DFT results

| Crystal | Symmetry | Case | Functional | Remark | ⁹¹Zr anisotropic hyperfine coupling constant b (A∥ = a + 2b) [MHz] |
|---|---|---|---|---|---|
| monoclinic ZrO2 | P21/c, no. 14 | tantalum-lanthanum pair (Ta_Zr–La_Zr), charge +1, spin 1/2, about C1 symmetry, nucleus: Zr with 7 O at 2.01 to 2.38 Å, 2.22 Å from the atom with the most spin | PBEsol on HSE06 geometries | hardly checked against measurements for such a metal; a lower, rearranged state exists; the isotropic part lacks core polarization | -2.31 |
| HfZrO4 | Pc, no. 7 | vacancy-strontium pair (V_O–Sr_Hf), polar orthorhombic phase, Hf and Zr in alternate (001) planes, charge +1, spin 1/2, on the O site with 2 Hf and 1 Zr at a mean 2.11 Å, about C1 symmetry, nucleus: Zr with 7 O at 2.07 to 2.26 Å, 2.07 Å from the atom with the most spin | r²SCAN on HSE06 geometries | this charge is never the stable one; the isotropic part lacks core polarization; in a test radical the isotropic part was over 25% off the all-electron value | -0.75 |
| ZrSiO4 | I41/amd, no. 141 | vacancy-vacancy pair (V_O–V_O), charge -3, spin 1/2, about C1 symmetry, nucleus: Zr with 6 O at 2.20 to 2.68 Å and 1 Zr at 3.09 Å, with the most spin | HSE | hardly checked against measurements for such a metal; the orbital term is left out, and may be large; the isotropic part lacks core polarization | 15.0 |